Simulation summary

HSE06 on r2SCAN+rVV10 geometries predicts that the antipolar Pbca polymorph of ZrO$_{2}$ co-substituted with lanthanum (6.25% of metal sites) and scandium (6.25% of metal sites) and compensated by oxygen vacancies (3.12% of oxygen sites) (relaxed lattice parameters and positions (zero stress), one Zr$_{28}$La$_{2}$Sc$_{2}$O$_{62}$ SQS, no configurational averaging) (remark: not checked against measurements) has a theoretical E$_{gap}$ (counting any defect levels) of 5.0 eV. DFT-LDA gives tetragonal ZrO$_{2}$ (P42/nmc) (lattice-matched to the polar phase's (011) plane under 0% biaxial strain, in its own preferred orientation by energy) (remark: not checked against measurements) a theoretical E$_{gap}$ of 4.1 eV. HSE06 on r2SCAN+rVV10 geometries gives a periodic (111) heterostructure of alternating CaTiO$_{3}$ and CaZrO$_{3}$ perovskite layers (P21/c phase, 1/1 cation-layer periodicity, no external stress) (remark: not checked against measurements) a theoretical E$_{gap}$ of 4.6 eV. HSE06 on r2SCAN+rVV10 geometries gives monoclinic (P21/c) HfO2 with La on 6.25% of the cation sites and compensating vacancies on 1.56% of the O sites (clamped to the polar phase's (111) plane at +3% biaxial strain, in its own lowest orientation, one quasi-random Hf30La2O63 cell) (remark: not checked against measurements) a theoretical E$_{gap}$ (counting any defect levels) of 5.2 eV. DFT-LDA gives Pca2₁ HfO$_{2}$ with Y on 12.5% and W on 6.25% of the cation sites (relaxed lattice parameters and positions (zero stress), one Hf$_{26}$Y$_{4}$W$_{2}$O$_{64}$ SQS, no configurational averaging) (remark: not checked against measurements) a theoretical E$_{gap}$ (counting any defect levels) of 2.3 eV. HSE06 on r2SCAN+rVV10 geometries predicts that polar orthorhombic (Pca21) Hf0.5Zr0.5O2 with La on 6.25% of the cation sites and H on 3.12% of the anion sites (stress-free, one quasi-random Hf15Zr15La2O62H2 cell, uniform polarization reversal through the tetragonal structure) has a theoretical E$_{gap}$ (at the transition state) of 5.6 eV. HSE06 on r2SCAN+rVV10 geometries gives tetragonal (P42/nmc) HfO2 with Lu on 6.25% of the cation sites and compensating vacancies on 1.56% of the O sites (clamped to the polar phase's (111) plane at +2% biaxial strain, in its own lowest orientation, one quasi-random Hf30Lu2O63 cell) (remark: not checked against measurements; the tetragonal cell is distorted, and is tetragonal only on average) a theoretical E$_{gap}$ (counting any defect levels) of 5.9 eV. HSE06 on r2SCAN+rVV10 geometries gives wurtzite AlN co-doped with Mg (8.33% of cation sites) and Zr (8.33% of cation sites) ((0001) thin film, -3% epitaxial strain, one Al$_{40}$Mg$_{4}$Zr$_{4}$N$_{48}$ SQS supercell, lowest unconstrained path found for ferroelectric switching of 48 f.u.) a theoretical E$_{gap}$ (at the transition state) of 3.1 eV. DFT-LDA gives antipolar o-HfO$_{2}$ (Pbca) with 9.38% of cation sites occupied by Ga and 9.38% by P (relaxed lattice parameters and positions (zero stress), one Hf$_{26}$Ga$_{3}$P$_{3}$O$_{64}$ SQS, no configurational averaging) (remark: not checked against measurements) a theoretical E$_{gap}$ (counting any defect levels) of 3.5 eV. HSE06 on r2SCAN+rVV10 geometries predicts that polar orthorhombic (Pca21) ZrO$_{2}$ with Be on 3.12% of the cation sites and compensating vacancies on 1.56% of the O sites ((111) thin film, in-plane biaxial strain 0%, one Zr$_{31}$BeO$_{63}$ quasirandom supercell, homogeneous ferroelectric switching along the polar/spacer layer-exchange path) has a theoretical E$_{gap}$ (at the transition state) of 5.6 eV. HSE06 on r2SCAN+rVV10 geometries predicts that polar orthorhombic (Pca21) Hf$_{0.5}$Zr$_{0.5}$O$_{2}$ with Sc on 12.5% of the cation sites and compensating vacancies on 3.12% of the O sites (ε = -2% (biaxial), (001) film, Hf$_{14}$Zr$_{14}$Sc$_{4}$O$_{62}$ SQS supercell, uniform P reversal, oxygen moving across the cation planes via a Pbcm structure) (remark: the polar phase is strongly distorted) has a theoretical E$_{gap}$ (at the transition state) of 4.7 eV. HSE06 on r2SCAN+rVV10 geometries gives wurtzite GaN co-doped with Sr (4.17% of cation sites) and Sn (4.17% of cation sites) (fully relaxed, one Ga$_{44}$Sr$_{2}$Sn$_{2}$N$_{48}$ SQS, lowest unconstrained polarization switching pathway found for 48 f.u.) a theoretical E$_{gap}$ (at the transition state) of 2.4 eV. DD-PBE0 on r2SCAN+rVV10 geometries gives rutile-phase TiO$_{2}$ containing 1 Sb in place of Ti and 1 N in place of O per 16 formula units (lowest-total-energy arrangement found, relaxed lattice and positions, Fmm2) (remark: not checked against measurements) a theoretical E$_{gap}$ of 2.7 eV. HSE06 on r2SCAN+rVV10 geometries gives layered hexagonal (held flat) AlN with Be on 8.33% of the cation sites and Hf on 8.33% of the cation sites (stress-free, one quasi-random Al40Be4Hf4N48 cell) (remark: this method missed its lab check) a theoretical E$_{gap}$ (counting any defect levels) of 3.4 eV. r2SCAN meta-GGA gives Sr/Ti co-doped zinc-blende AlN (16.7% Sr and 16.7% Ti, as fractions of cation sites) (relaxed lattice parameters and positions (zero stress), one Al$_{32}$Sr$_{8}$Ti$_{8}$N$_{48}$ SQS, no configurational averaging) (remark: the same calculation in HSE06 missed its lab check) a theoretical E$_{gap}$ (counting any defect levels) of 1.8 eV. HSE06 on r2SCAN+rVV10 geometries predicts that Si-doped wurtzite ZnO with Si on 2.08% of cation sites and charge-compensating vacancies on 2.08% of cation sites (relaxed lattice parameters and positions (zero stress), one Zn$_{46}$SiO$_{48}$ SQS, no configurational averaging) (remark: this method missed its lab check) has a theoretical E$_{gap}$ (counting any defect levels) of 2.5 eV.